Simulation summary

Compound  System  Method  Vertical ionization energy [eV]
gaseous MnO  name: manganese monoxide  r²SCAN-D4//ωB97X-D3(BJ)  9.00